Formula & Space group & Case & Method & Remark & Result \\
\hline
tetrarooseveltite (BiAsO₄) & - & - & evGW@r2SCAN & - & calculated band gap 5.2 eV \\
tetragonal cesium lithium mercury selenide (CsLiHgSe₂) & I-4m2, No. 119 & - & PBEsol & doubtful & mean high-frequency relative permittivity 6.728; zero-frequency electronic refractive index (directional average) 2.594 \\
rhombohedral barium lutetium oxide (Ba₃Lu₄O₉) & R3, No. 146 & under uniaxial strain of +1.5% in the [1-100] direction & r2SCAN & - & lowest optical phonon frequency at Γ (imaginary shown as negative) 34.71 1/cm; mean high-frequency relative permittivity 4.005; zero-frequency electronic refractive index (directional average) 2.001 \\
hexagonal C3 Ca3 Se1 & P-6m2, No. 187 & - & WC & - & stiffness matrix element C33 131.1 GPa; stiffness matrix element C44 27.17 GPa; Hill-averaged Poisson ratio 0.291; polycrystalline longitudinal elastic wave velocity vl 5.882 km/s; isotropic aggregate VS 3.193 km/s; θD from the mean sound velocity 401.0 K \\
trigonal lead beryllium zinc sulfide (PbBeZn₂S₄) & P3m1, No. 156 & - & LDA & - & effective mass of electrons 0.89 m_e \\
tetragonal yttrium gold germanide (YAu₂Ge₂) & I4/mmm, No. 139 & under 3 GPa pressure & PBEsol & - & lowest optical phonon frequency at Γ (imaginary shown as negative) 30.04 1/cm \\
trigonal ordered Ga₀.₈₇₅Al₀.₁₂₅S & P3m1, No. 156 & under uniaxial strain of -0.5% in the [11-20] direction & r2SCAN+D3(BJ) & without LO-TO splitting & maximum zone-center phonon frequency (no LO-TO splitting) 468 1/cm \\
VCdI4 & C2/m & - & r2SCAN+D3(BJ) & - & net magnetic moment μ 0.5 μB per atom \\